DFT results

nickel trialuminide (Pmmm, #47) / r2SCAN / mean density of states in a window of roughly ±0.4 eV centred on EF 0.375 states/eV per atom
sodium silver chloride (Na4AgCl5) (R-3m, #166), (11-20) surface, 7.9 Å film / TASK / ionization energy 5.4 eV
Sr5InGa5 intermetallic (P-6m2, #187) / r2SCAN / lattice parameter a 5.820 Å / cell length c 10.52 Å
copper gallium germanide (CuGaGe3) (P3121, #152) / HSE06 (remark: doubtful: it includes the strain energy of another functional's geometry) / formation energy per atom 0.2 eV/atom
Cd2 Mg2 S3 Te1 (R3m, #160) / r2SCAN / calculated band-gap energy 1.0 eV
RuSbAs (P21/c) / MACE-MPA-0 (machine-learned potential) / formation energy per atom -0.3 eV/atom
Zr4Ir4Fe3Co intermetallic (P2/m, #10) / r2SCAN / formation energy per atom -0.6 eV/atom
yttrium gallium nitride (YGaN2) (P3m1, #156) / PET-OMAD-S (machine-learned potential) / second-order elastic constant C44 31.95 GPa / Voigt-Reuss-Hill Poisson ratio ν_VRH 0.375 / longitudinal acoustic velocity (polycrystalline average) 5.807 km/s / shear sound speed (polycrystalline) 2.598 km/s / Debye temperature ΘD from the average sound velocity 356.7 K
B2 Ba1 O6 Sn1 (R-3, #148) / r2SCAN0 / calculated widest band gap in the vicinity of the Fermi level 6.900 eV / calculated E_LUMO − E_HOMO 6.900 eV
CuBi (Pmma) / r2SCAN+D4+SOC / cell volume per atom 22 A^3/atom
Ag2 Ba2 S2 Se1 (C2/m, #12) / HSE06 (remark: doubtful) / hole effective mass mh* harmonically averaged over directions 0.611 m0
HfAuCuIn intermetallic, (110) film, about 9 Å thick, with Ag for the outermost Cu / HSE06 / workfunction 4.7 eV